Computed values

Crystal & Symmetry & System & Functional & Remark & Result \\
\hline
As$_{8}$InPbSi$_{2}$Zn$_{4}$ & Amm2 & under uniaxial strain of +1% in the [010] direction & PBEsol & - & volume per atom 23.4 Å³/atom \\
Zr2IrNi3Si4 & P-4m2 & +1% biaxial strain in the (001) plane, other dimensions held & LDA & - & electronic density of states near the Fermi level (within about 0.2 eV) 0.411 states/eV per atom \\
Ce$_{4}$N$_{4}$PdPt & Cmmm & - & r²SCAN & - & density 9.462 g cm⁻³; mean nearest-neighbour distance 2.172 Å; lattice parameter a 5.062 Å; b 12.57 Å; lattice constant c 5.063 Å; average Ce-site bond length (5 nearest neighbors) 2.494 Å \\
Cr$_{2}$N$_{4}$TiV & Pmmm & under 2 GPa & LAK & - & electronic density of states near the Fermi level (within about 0.2 eV) 0.464 states/eV per atom; spin polarisation near the Fermi level 4.49 %; maximum local spin moment 2.707 μB \\
orthorhombic tridymite (O$_{2}$Si) & C222$_{1}$ & under uniaxial strain of +2% in the [100] direction & WC & doubtful & hole effective mass m$_{h}$* harmonically averaged over directions 2.496 m0 \\
P2S3 & Pnma & - & CAM-B3LYP & - & calculated direct band gap 3.931 eV; median of the energy distribution of optical transitions 6.623 eV \\
BiKLiTl & R3m & - & LDA & - & volume per atom 30.5 Å³/atom \\
MgSe$_{5}$Sn$_{4}$ & I4/m & - & LAK & - & ΔH$_{f}$ -0.51 eV per atom \\
MgPd$_{2}$Ta & Cmmm & keeping the MgZrPd$_{2}$ lattice & r²SCAN & - & mean nearest-neighbour distance 2.794 Å; average Ta-site bond length (14 nearest neighbors) 2.993 Å \\
FeMo$_{4}$Ti$_{5}$ & P4/mmm & - & r²SCAN & - & volume per atom 15.2 Å³/atom \\
chalcopyrite AgGaTe$_{2}$ & - & under uniaxial strain of +0.5% in the [110] direction & PBEsol & - & energy difference ΔE with respect to the unstrained lattice 0.108 meV per atom; σ$_{uniaxial}$ (tensile > 0) 0.253 GPa \\
Br$_{6}$Li$_{2}$Sn & P$\bar{3}$1m & - & r2SCAN+D3(BJ) & doubtful & hole effective mass m$_{h}$* harmonically averaged over directions 1.083 m0 \\